r²SCAN run on YbNiH3 [Pm-3m] finished: unscreened Drude plasma energy = 3.90 eV, position of the lowest plasmon resonance = 1.66 eV, width of the transparent region above the plasmon frequency = 0.02 eV, absorptance averaged over the solar spectrum in the opaque limit = 47 %, visible transmittance T_vis at a film thickness of 10 nm = 52 %, interband ε2 averaged over 800–2500 nm = 21